| crystal | system | functional | remark | result |
|---|---|---|---|---|
| cubic InAs(110)/tetragonal CdSnAs2(110) | - | r²SCAN+rVV10 | not checked against measurements | valence band lineup (InAs measured from CdSnAs2) -0.02 eV; conduction band lineup (InAs measured from CdSnAs2) 0.00 eV |
| cubic Rb2SnCl6(110)/cubic ZnSe(110) | - | r²SCAN+rVV10 with HSE06 band edges | - | valence band lineup (Rb2SnCl6 measured from ZnSe) -2.50 eV; conduction band lineup (Rb2SnCl6 measured from ZnSe) -1.07 eV |
| Pd(001)/ZrSiO4(101) | - | r²SCAN+rVV10 | this method failed a lab check: a work of adhesion's change between two substrates | ideal work of separation 1.48 J/m^2; work of adhesion (capped at twice the metal surface energy) 1.48 J/m^2; wetting angle θ 107 degrees |
| δ-Ni2Si(100) on a monoclinic Y2SiO5(20-1) substrate | - | r²SCAN+rVV10 | - | d_min (film–substrate) 1.73 angstrom; interface dipole 1.60 eV |
| tetragonal Bi2O2Se(101)/wurtz-kesterite Ag2ZnSiS4(010) | - | r²SCAN+rVV10 with HSE06 band edges | - | valence band lineup (Bi2O2Se measured from Ag2ZnSiS4) 0.31 eV |
| rutile RuO2(110) on a zircon-type ZrSiO4(100) substrate | - | r²SCAN+rVV10 | - | d_min (film–substrate) 2.18 angstrom; interface dipole -0.28 eV |
| fcc Rh(100) on a tetragonal Hg2GeSe4(001) substrate | - | r²SCAN+rVV10 | - | d_min (film–substrate) 2.35 angstrom; interface dipole 0.87 eV |
| a-ErTaO4/single-layer WS2 | - | DFT-r2SCAN | a learned potential made the glass; this method failed its lab check | dielectric layer mass density 8.089 g/cm³; gate dielectric optical permittivity ε_opt 3.866 |
| TiRe–F-terminated diamond(110) interface | - | DFT-r2SCAN | - | interface energy -4.13 J/m^2 |
| single-layer h-BN on a Cr(110) electrode | - | r²SCAN+rVV10 | - | work of adhesion W_adh for rigid separation 0.853 J/m^2; interfacial separation d_int 2.209 angstrom; WF of the contact 4.947 eV; vacuum level change (sheet-covered minus bare surface) -1.588 eV |
| Te_As at the TiN(001)/In0.5Ga0.5As(001) interface | 0.72×10¹⁴ atoms/cm² | DFT-r2SCAN | the Fermi level reaches a band edge; an idealized interface; this method failed its lab check on Si and Ge | change in n-type Schottky barrier height (doped − undoped) 0.20 eV |
| Fm-3m NiO(100) on Pnma SrHfO3(010) | - | r²SCAN+rVV10 with HSE06 band edges | - | valence band lineup (NiO measured from SrHfO3) 1.11 eV; conduction band lineup (NiO measured from SrHfO3) 0.00 eV |
| Pb3Ta/a-HfO2 | - | DFT-r2SCAN | a learned potential made the glass; this method failed a lab check: effective work function on HfO₂ | effective metal work function 4.060 eV |
| a-Al0.5Hf0.5O1.07N0.46/4H-SiC | - | r²SCAN with hybrid band edges | a learned potential made the glass | valence band lineup (4H-SiC measured from Al0.5Hf0.5O1.07N0.46) 0.986 eV |
| cubic GaP(100)/monoclinic InGa3N4(010) [wurtzite (11-20)] | - | r²SCAN+rVV10 with HSE06 band edges | - | valence band lineup (GaP measured from InGa3N4) 0.60 eV; conduction band lineup (GaP measured from InGa3N4) 0.63 eV |
| bilayer with MoO3 on top of HfNBr | - | HSE06 with r²SCAN's spin-orbit shift | unreliable, as it has next to no gap | calculated bandgap of HfNBr 2.972 eV; calculated bandgap of MoO3 3.037 eV |
| orthorhombic GeS(001) on a tetragonal ZnP2(001) substrate | - | r²SCAN+rVV10 | - | ideal work of separation 0.41 J/m^2; d_min (film–substrate) 2.38 angstrom; interface dipole -0.11 eV |
| P6/mmm YbSi2(11-20) on I-4 BPO4(100) | - | r²SCAN+rVV10 | - | d_min (film–substrate) 2.45 angstrom; interface dipole 0.86 eV |
| Na(110)/BaO-terminated BaTiO3(001) | - | r²SCAN+rVV10 with HSE06 band edges | - | electron injection barrier 0.31 eV |
| cubic BP(110)/SiC(110) (F-43m) | - | r²SCAN+rVV10 with HSE06 band edges | - | valence band lineup (BP measured from SiC) 1.56 eV |
| crystalline NbTiC2/a-HfO2, with 7 O/nm² at the interface | - | DFT-r2SCAN | a learned potential made the glass | vacuum WF of the gate electrode with the dielectric removed 5.301 eV |
| Cmcm SnSe(010) on I4/mmm K2UO4(001) | - | r²SCAN+rVV10 with HSE06 band edges | - | valence band lineup (SnSe measured from K2UO4) 1.43 eV; conduction band lineup (SnSe measured from K2UO4) -1.36 eV |
| P-3m1 Li2CeP2(0001) on F-43m GaAs(111)B | - | r²SCAN+rVV10 with HSE06 band edges | - | valence band lineup (Li2CeP2 measured from GaAs) -0.98 eV; conduction band lineup (Li2CeP2 measured from GaAs) -0.85 eV |
| Ti3AlC2–diamond(110) interface | - | DFT-r2SCAN | - | interface energy 0.26 J/m^2 |